First-principles data

orthorhombic ordered Al0.25In0.75As0.5Sb0.5 (Fmm2) by DFT-PBEsol → volume 30 Å³/atom
RuCo2, slab model of the (100) surface, ~9 Å thick ({10-12} of the parent hexagonal lattice), outermost Co replaced by Ir by DFT (LDA) → work function 5.2 eV
Rh, (111) film, about 11 Å thick by DFT-PBEsol → lattice constant a 2.675 Å, mean distance to the nearest neighbour 2.647 Å, height between the outermost atoms 8.647 Å
(11-20)-oriented rhombohedral ordered In0.2Ga0.6Al0.2P surface (R3m), 3.9-Å-thick slab by DFT (r2SCAN) → ionization potential 5.9 eV